Calculations on the intermetallic Pt<sub>3</sub>AuZn<sub>4</sub> (110) surface (P4/mmm, No. 123) (thickness t = 10.1 Å) with HISS yield a work function of 4.70 eV. Calculations on TiTa<sub>5</sub>C<sub>5</sub>Si (Cm, No. 8) with PET-MAD-S 1.6 (machine-learned potential) yield a bulk modulus of 115 GPa. With PBEsol, we obtain for SnAuSbTe<sub>3</sub> (P2<sub>1</sub>/m, No. 11) an energy of formation of -0.11 eV/atom. With HSE12s, we obtain for a (110) film of TiPt2Al (about 8 Å thick) a work function of 4.64 eV. Calculations on a nanosheet of MgCaP<sub>2</sub>Se<sub>6</sub> (R3, No. 146) (4-layer stack) with vdW-DF-cx yield an ionization energy of 6.21 eV. With HSEsol, we obtain for a (110) slab of calcium bismuth arsenide Ca<sub>2</sub>BiAs (P4/mmm, No. 123) (thickness t = 5.0 Å) a calculated band gap of 0.00 eV. With r²SCAN, we obtain for the neutral Mn vacancy (V<sub>Mn</sub>) (site 2 of 2) in intermetallic Mn<sub>4</sub>FeAl<sub>5</sub> (P4/mmm, No. 123) (supercell of 40 atoms) (remark: doubtful) a density of states within about 0.4 eV of the Fermi level of 0.531 states/eV per atom, a spin polarisation near the Fermi level of -37.02 %, a net spin moment of the cell of 40.65 μB and a largest spin moment on one atom of 2.862 μB. Calculations on a Pd atom occupying a Cu lattice site (Pd<sub>Cu</sub>) in intermetallic MgHfCu<sub>4</sub> (F-43m, No. 216) (site fraction 1/16) with PBEsol yield a density of states within about 0.4 eV of the Fermi level of 0.464 states/eV per atom. With PBEsol, we obtain for the (110) surface of Nb4Mn5Al (P4/mmm) (6.4 Å film) a mean distance to the nearest neighbour of 2.544 Å, a distance between the film's outermost nuclei of 4.527 Å and a shortest distance between two atoms of 2.490 Å. Calculations on ordered Ba<sub>0.5</sub>Sr<sub>0.5</sub>AgSbSe<sub>3</sub> (Pm, No. 6) with LDA yield a volume of 25.5 Å³/atom. With optPBE-vdW, we obtain for neutral Fe on the Ni site (Fe<sub>Ni</sub>) in intermetallic Fe<sub>2</sub>CoNi (Cm, No. 8) (36-atom supercell, referenced to the pure elements) (remark: doubtful: it includes the strain energy of another functional's geometry) a defect formation energy of -0.03 eV. With SevenNet-0 (machine-learned potential), we obtain for Na substituting for Zn in Cu2ZnSnS4 (I-4) (1 in 4) a substitution energy of 0.09 eV. Calculations on the cobalt molybdenum arsenide CoMoAs<sub>2</sub> (P6<sub>3</sub>/mmc, No. 194) with OFR2 (remark: doubtful: it includes the strain energy of another functional's geometry) yield an energy of formation of -0.32 eV/atom. With HSE06, we obtain for the intermetallic MgPd<sub>8</sub> (100) surface (I4/mmm, No. 139) (thickness t = 16.5 Å) a density of states within about 0.2 eV of the Fermi level of 0.845 states/eV per atom. Calculations on a (101) slab of yttrium selenide fluoride (YSeF) (P4/nmm, No. 129) (thickness t = 10.1 Å) with HSE06 yield a surface energy of 0.75 J/m2. Calculations on Y4Zn3Ga (R-3m) with PBEsol yield an elastic constant C33 of 137.0 GPa, an elastic constant C44 of 34.31 GPa, a highest zone-centre vibration of the computed cell of 164.9 cm⁻¹, a Poisson's ratio (Hill average) of 0.264, a longitudinal speed of sound in a polycrystal of 4.512 km/s and a transverse speed of sound in a polycrystal of 2.556 km/s. With SOGGA11, we obtain for a Si atom occupying a Ga lattice site (Si<sub>Ga</sub>) in intermetallic Rh<sub>7</sub>Ga (Fm-3m, No. 225) (site fraction 1/4) a density of states within about 0.4 eV of the Fermi level of 1.092 states/eV per atom. Calculations on a Ga atom occupying a Ni lattice site (Ga<sub>Ni</sub>) in palladium nickel germanide PdNiGe (P4/nmm, No. 129) (site fraction 1/8) with HSE06 yield a substitution energy of 2.12 eV. With rMS-RPBEl, we obtain for a (001) slab of hafnium sulfide Hf<sub>4</sub>S (P2/c, No. 13) (thickness t = 11.4 Å) a work function of 3.03 eV. Calculations on intermetallic YScCu (I4mm, No. 107) with BLYP (remark: doubtful: it includes the strain energy of another functional's geometry) yield an energy of formation of -0.18 eV/atom. With optPBE-vdW, we obtain for Mo3N2 (C2/c) a density of states within about 0.4 eV of the Fermi level of 0.597 states/eV per atom. With HSE06+D3(BJ), we obtain for a sheet of PtTeSe4 (P-1) (1 layer) (remark: doubtful: it includes the strain energy of another functional's geometry) an energy of formation of 0.07 eV/atom. Calculations on a Pt atom occupying a Ni lattice site (Pt<sub>Ni</sub>) in intermetallic TiCoNiCu (F-43m, No. 216) (site fraction 1/8) with HSE06 yield a substitution energy of -1.05 eV. Calculations on a Ti atom occupying a W lattice site (Ti<sub>W</sub>) in barium tungsten oxide Ba<sub>2</sub>WO<sub>5</sub> (Pnma, No. 62) (site fraction 1/4) with TM (remark: doubtful: it includes the strain energy of another functional's geometry) yield a substitution energy of 1.43 eV. With HSE06, we obtain for the neutral Mg vacancy (V<sub>Mg</sub>) (9-fold site) in intermetallic SrMg<sub>5</sub>Zn<sub>2</sub> (Immm, No. 71) (supercell of 24 atoms) a density of states within about 0.4 eV of the Fermi level of 0.415 states/eV per atom. With r²SCAN+D3(BJ), we obtain for the niobium tin selenide NbSnSe<sub>4</sub> (C2/m, No. 12) a volume of 24.7 Å³/atom. With LDA, we obtain for a Bi atom occupying a Se lattice site (Bi<sub>Se</sub>) (3-fold site) in potassium copper zirconium selenide KCuZrSe<sub>3</sub> (Cmcm, No. 63) (site fraction 1/18) (remark: doubtful: it includes the strain energy of another functional's geometry) a substitution energy of 2.63 eV. Calculations on In2Sb2Ga2Te9 (C2/m) with rev-vdW-DF2 yield a volume of 32.2 Å³/atom. Calculations on the (010) surface of Sr2AgZn (Amm2) (9.1 Å film) with MS0 yield a density of states within about 0.2 eV of the Fermi level of 0.697 states/eV per atom. With LDA, we obtain for a (11-20) slab of zirconium nitride Zr<sub>3</sub>N<sub>2</sub> (R3m, No. 160) (thickness t = 9.6 Å) a work function of 3.44 eV. Calculations on the neutral Cd vacancy (V<sub>Cd</sub>) (site 2 of 3) in Cd<sub>6</sub>S<sub>5</sub>Se (C2, No. 5) (supercell of 36 atoms) with HSE06 yield a calculated widest gap near the Fermi level of 1.996 eV and a calculated gap between filled and empty levels of 0.000 eV. Calculations on intermetallic PtPd<sub>3</sub>Ni<sub>4</sub> (I4/mmm, No. 139) with AM05 yield a net moment of 0.53 μB/atom.